Crystal  Symmetry  Case  Functional  Remark  Result
hexagonal boron nitride  -  Al(B)–Be(B) pair, at the measured lattice, charge 0, spin 1/2, about C1 symmetry, nucleus: N with 2 B at 1.42 Å and 1 Al at 1.77 Å, 2.7 Å from the atom with the most spin  HSE06  -  net p spin on the atom (in its PAW sphere) 0.040 electrons
lone cadmium adatom on suspended monolayer 1H-MoSe2 with one Mo vacancy and its entire first Se coordination shell of six atoms also vacant  -  at the relaxed adatom position  r2SCAN+rVV10  this method missed its lab check  distance from the sheet's mid-plane 0.00 Å
N on O's site with added H near the interface of amorphous Al2O3 on amorphous InGaZnO4  -  2.5 Å into the amorphous InGaZnO4 from interface 1  HSE06  one site in one model; the passivant doesn't stay bonded at the defect; this method missed its lab check  isotropic N-14 hyperfine coupling of the atom with the most spin (charge state +5) 43.4 MHz
4H-SiC  P63mc  Mg on Si's site next to Si on C's site, on the quasi-cubic site of C and the quasi-cubic site of Si, net spin 0 μB at charge 0 and 1 μB at charge -1  HISS  such values missed their lab check  vertical emission energy if radiative (electron capture at charge 0) 1.64 eV; vertical photoionization energy (electron release from charge -1) 2.44 eV; vertical emission energy if radiative (hole capture at charge -1) 1.24 eV; vertical photoionization energy (hole release from charge 0) 2.04 eV
wurtzite aluminum nitride  P6_3mc, no. 186  Ti(Al)–Zr(Al) pair, charge 0, spin 1, about Cs symmetry, nucleus: Ti with 4 N at 1.99 to 2.10 Å, part of the defect and with the most spin  DD-PBE0 on HSE06 geometries  not checked against measurements; the ground state is unsure  quadrupole coupling eQVzz/h of ⁴⁷Ti 20.9 MHz
zinc blende indium phosphide  F-43m, no. 216  N(P)–O(P) pair, charge 0, spin 1/2, about Cs symmetry, nucleus: P with 4 In at 2.55 to 2.60 Å, 4.44 Å from the atom with the most spin, mean of 2 alike  HSE06  the isotropic part lacks core polarization  isotropic ³¹P hyperfine coupling a 49.6 MHz; axial ³¹P hyperfine coupling b (A∥ = a + 2b) 4.13 MHz
rutile TiO2  P42/mnm  Zn on Ti's site  r²SCAN  -  Bader charge of the Zn atom (defect charge 0) 1.42 e
amorphous InZnO_x (In/Zn = 2/1)  -  O atom (bonded to 2 In and 2 Zn; 2.71 Å from the defect) at an O vacancy holding two H (charge 0; as two H on metals; the missing O was bonded to 3 In and 1 Zn; nearest metals In at 2.0 Å, In at 2.1 Å, In at 2.4 Å, Zn at 2.7 Å and In at 3.3 Å)  r²SCAN  such values missed their lab check; a learned potential made the glass  quadrupole coupling C_Q of ¹⁷O -2.10 MHz; field-gradient asymmetry η 0.55
the gas-phase dissociative electron attachment e⁻ + YCp2(SH) → YCp2 + SH⁻  -  -  r2SCAN-D4//ωB97X-D3(BJ)  not checked against measurements  thermochemical threshold energy at 0 K 2.00 eV
a shorted capacitor of polar (Pca21) Hf0.5Zr0.5O2 (001) between Mo(110) electrodes  -  8 cation planes thick, ordered alloy, bcc Mo strained to fit the film, abrupt single-domain model, polarization counted from cubic fluorite, with 1/2 O removed and 1/2 F added for each outermost cation at its top interface  TASK on r2SCAN+rVV10 geometries  not checked against measurements; such voltages were far off in lab checks, mostly with the wrong sign  built-in voltage (top electron barrier minus bottom, at zero displacement field) 0.02 V
reaction Ir(acac)(CO)2* → Ir(acac)(CO)* + CO* on Ir(211) precovered with 7.7 CO per nm²  -  1.82 nm² cell, acac: acetylacetonate  RPBE//rev-vdW-DF2  an adsorbed state may be short-lived; it may split as it lands; the reactant is unbound in this method, so this means little  activation barrier from the adsorbed reactant 0.16 eV
clean (0001) facet of α-Al2O3  -  etch step *AlF2 + HF(g) → *AlF2-F + H (on 1 O), where F is shared with Al (HF splitting its H-F bond; once the site has reacted with 2 HF), lateral cell area of 1.37 nm²  RPBE//r2SCAN+rVV10  not checked against measurements  reaction energy (from the separated reactants to the product) -2.92 eV